Computed values

## Ni4MgGe (space group P-6m2), at 15 GPa
LDA results
density of states N(E) averaged over approximately EF ± 0.2 eV: 0.568 states/eV per atom

## RuMoRbAs2 (space group I-4m2), +1.6% uniaxial strain along [110]
AM05 results
density of states N(E) averaged over approximately EF ± 0.2 eV: 0.625 states/eV per atom

## Zr5C2N3 (space group C2/m), +0.75% uniaxial strain along [100]
GGA-PBE results
density of states N(E) averaged over approximately EF ± 0.2 eV: 0.282 states/eV per atom

## CaInGe (space group P-62m), on the lattice of CaCdGe
LAK results
remark: doubtful
density of states N(E) averaged over approximately EF ± 0.2 eV: 0.282 states/eV per atom